Computed values

Ag2Au4Sn in Cmmm / r²SCAN / V/N 20.0 Å³ per atom
AgHf2ScN in P4/mmm / r²SCAN / free-carrier plasma frequency 3.27 eV / rms band velocity at the Fermi level 4.47 ×10⁵ m/s / product of electrical resistivity ρ and carrier mean free path λ 21.3 ×10⁻¹⁶ Ω m² / ωp,min 2.65 eV / largest principal value of ωp 3.54 eV / product of bulk resistivity and mean free path (ρ0λ) along the optimal axis 19.1 ×10⁻¹⁶ Ω m²
Ag3SbSe2S2 in C2 / r2SCAN+rVV10 / Ag 4d orbital occupancy per atom 9.8 / silver 4d band centre (filled states only, valence band top at zero) -3.44 eV / Sb 5s orbital occupancy per atom 1.5 / antimony 5s band centre (filled states only, valence band top at zero) -10.75 eV / Sb 5p orbital occupancy per atom 2.5 / Se 4p orbital occupancy per atom 4.6
Sn3Ti5S in P6_3/mcm / r²SCAN (remark: metallic, and in good metals electrons carry most of the heat) / B/G 1.59 / speed of longitudinal sound waves 5.85 km s⁻¹ / S-wave velocity VS 3.42 km s⁻¹ / Debye sound velocity vD 3.80 km s⁻¹ / Debye temp. 432 K / κ_min 1.0 W m-1 K-1
ordered Ba0.75Sr0.25Pd2 in R3m / r²SCAN / ρλ along the worst axis 48.0 ×10⁻¹⁶ Ω m²
Ir5ZrP in P4/mmm / r²SCAN / B0 290 GPa
Ga8PtMg2 in P4/mmm / r²SCAN / platinum 5d density of states at the Fermi energy per eV per platinum atom 0.19 / gallium 4s density of states at the Fermi energy per eV per gallium atom 0.11 / gallium 4p density of states at the Fermi energy per eV per gallium atom 0.27
Pt2RhY in P4/mmm / r²SCAN / reflectance at a wavelength of 450 nm 56 % / reflectance at a wavelength of 550 nm 45 % / reflectance at a wavelength of 633 nm 54 % / reflectance at a wavelength of 650 nm 57 %
Fe8Mn4Y in I4/mmm / r²SCAN / mean Bader charge on yttrium atoms 1.70 e / mean Bader charge on manganese atoms -0.06 e / mean Bader charge on iron atoms -0.18 e
C17H13CoN2Se2 in P-1 / r2SCAN+rVV10 / cobalt electric field gradient (Vzz) 11.6 ×10²¹ V/m² / quadrupole asymmetry parameter for cobalt 0.18 / size of the Co NMR quadrupolar coupling CQ 118 MHz / highest NQR transition frequency for Co 25.2 MHz
Mo3Zr2Si4 in Pnma / r²SCAN / ΔHf -0.73 eV atom⁻¹
AlMnRu2 in Fm-3m / r²SCAN / CIE 1976 lightness 80 / a* coordinate in CIELAB color space 1 / CIELAB b* -1 / CIELAB chroma C* 1
Zn10Pd2La in Fmmm / r²SCAN / width of the hyperbolic region 0.00 eV / average interband ε₂ between 800 and 2500 nm 55
K2EuC2O6 in R-3m / r²SCAN / calculated bandgap 0.35 eV
Co3Hf2Si in P6_3/mmc / r²SCAN / size of the Co NMR quadrupolar coupling CQ 15.0 MHz / highest NQR transition frequency for Co 2.94 MHz / silicon electric field gradient (Vzz) -1.81 ×10²¹ V/m² / quadrupole asymmetry parameter for silicon 0.00
Na4(SeO4)2·3H2O in Fdd2 / r2SCAN with spin–orbit coupling / magnitude of the valence-band spin splitting 2 meV / conduction-band spin splitting 0.00 meV
ReTeS in F-43m / r²SCAN / B0 80 GPa
BiSF in P6_3mc / r²SCAN / electron band mass 0.57 m_0
lithium chromate(V) in Pc / HSE / largest sphere-integrated Cr moment magnitude 0.79 Bohr magnetons
Sn3La9C2 in P-3m1 / r²SCAN / average Bader volume of La 26.6 Å3 / average Bader volume of Sn 46.2 Å3 / average Bader volume of C 16.3 Å3
Ga8RhLa2 in P4/mmm / r²SCAN / real permittivity ε′ at 633 nm -7.2 / imaginary part of the dielectric constant at a wavelength of 633 nm 26
SnPd2Sr5 in I4/mcm / r²SCAN / ΔHf -0.60 eV atom⁻¹
MgRbCs2Cl5 in Immm / r2SCAN+rVV10 / average Bader volume of Cs 37.4 Å3 / average Bader volume of Rb 29.7 Å3 / average Bader volume of Mg 5.5 Å3 / average Bader volume of Cl 33.3 Å3
Sc2I3Cl in C2/m / r2SCAN+rVV10 / calculated direct band gap 0.36 eV / calculated E_gap with SO coupling 0.29 eV
ZrHf2As in Cmcm / r²SCAN / Hf 5d orbital occupancy per atom 3.1 / Hf 5d-band center vs. EF (occupied states) -1.85 eV / Zr 4d orbital occupancy per atom 3.1 / Zr 4d-band center vs. EF (occupied states) -1.60 eV / As 4s orbital occupancy per atom 1.4 / As 4s-band center vs. EF (occupied states) -12.07 eV
In2PbNaI6 in R3 / r2SCAN+rVV10 / lead 6s density of states at the Fermi energy per eV per lead atom 0.014 / lead 6p density of states at the Fermi energy per eV per lead atom 0.088 / indium 5s density of states at the Fermi energy per eV per indium atom 0.69 / indium 5p density of states at the Fermi energy per eV per indium atom 0.060 / iodine 5p density of states at the Fermi energy per eV per iodine atom 0.25
Pt2Y6N in P2_1/c / r²SCAN / average Bader volume of Y 18.9 Å3 / average Bader volume of Pt 41.3 Å3 / average Bader volume of N 16.3 Å3
InAgCuCa in F-43m / r²SCAN / elastic modulus c11 87.3 GPa / elastic modulus c12 53.8 GPa / elastic modulus c44 15.3 GPa
PdAc2LiO6 in P2_1/c / HSE / calculated bandgap 0.59 eV
CoMgLa2Ca in P4/mmm / r²SCAN / size of the La NMR quadrupolar coupling CQ 30.3 MHz / highest NQR transition frequency for La 6.15 MHz / magnesium electric field gradient (Vzz) -3.12 ×10²¹ V/m² / quadrupole asymmetry parameter for magnesium 0.00 / size of the Mg NMR quadrupolar coupling CQ 15.0 MHz / highest NQR transition frequency for Mg 4.50 MHz
AlBa2Sb2 in Ibam / r2SCAN+rVV10 / modulus of rigidity 16.3 GPa / Young's modulus 42.3 GPa / Poisson coefficient 0.30 / calculated density 5.01 g cm⁻³ / bulk modulus −V(∂P/∂V) 34.5 GPa / universal anisotropy index A^U 1.1
Pt2Y3 in P4/mbm / r²SCAN / yttrium 4d density of states at the Fermi energy per eV per yttrium atom 0.62 / platinum 5d density of states at the Fermi energy per eV per platinum atom 0.11